Calculated properties

monoclinic hafnia, Se_O center, 3-coordinate O site, mean O–Hf bond length 2.08 Å, spin-only moments 1 μB (charge +1) and 0 μB (charge 0); HISS (remark: it has rearranged away from the named sites; one charge is never the lowest (negative U); the host also self-traps holes; such barriers missed their lab check, and real ones can be far lower); Marcus capture barrier (hole capture at charge 0): 0.31 eV
α-gallium nitride, Sr_Ga center, total magnetic moment 2 μB for q = +1 and 1 μB for q = 0; DFT-r2SCAN (remark: the carrier changes its orbital on the way; one charge would lose its carrier to a band; from an extrapolated curve; such barriers missed their lab check, and real ones can be far lower); Marcus capture barrier (hole capture at charge 0): 0.12 eV
silicon-I, In_Si–Au_Si center, total magnetic moment 2 μB for q = 0 and 1 μB for q = -1; DFT-HSE06 (remark: the spin is unsure; such barriers missed their lab check, and real ones can be far lower); Marcus capture barrier (electron capture at charge 0): 0.24 eV; Marcus capture barrier (hole capture at charge -1): 0.48 eV